Computed values

At the DFT-LDA level, Co₄CuAgAl₂ (Cmmm) (+4.5% biaxial strain in the (001) plane) shows a computed energy band gap of 0.00 eV.
As measured, unstrained Ta2C (P-3m1) has a band gap of 0 eV (a metal, no gap). At the r2SCAN+SOC level, alpha-Ta₂C (+1.6% biaxial strain in the (11-20) plane) shows a computed energy band gap of 0.00 eV.
According to LAK, Y₃NiAl₄ (Im3̄m) has a computed energy band gap of 0.00 eV.
According to mBJ, MgCd₂Zn₃Se₆ (P3m1) has a computed energy band gap of 2.25 eV.
At the vdW-DF3-opt2 level, B₂NP (P4̄m2) (at 2 GPa) shows a computed energy band gap of 0.50 eV.
At the DFT (PBEsol) level, Fr₂MgZnI₆ (P3̄m1) shows a computed energy band gap of 2.03 eV.
At the HSE06 hybrid DFT level, BaAl₃ (Pmmm) shows a computed energy band gap of 0.00 eV.
At the r2SCAN meta-GGA level, Nb₂WCN₂ (Amm2) (+1.5% shear strain between [010] and [001]) shows a computed energy band gap of 0.00 eV.
According to HSE06+D3, AlBr₂I (P1̄) has a computed energy band gap of 4.70 eV.
At the DD-RSH-CAM level, PoTeSe4 (C2) shows a computed energy band gap of 0.95 eV.
At the M05-2X level, Sc₃AlN₄ (Cmmm) (-1.5% biaxial strain in the (001) plane, other dimensions held) shows a computed energy band gap of 4.06 eV.
According to HSE06 hybrid DFT, NiAs-type ScTe (+3% uniaxial strain along [11-20], other dimensions held) has a computed energy band gap of 0.00 eV.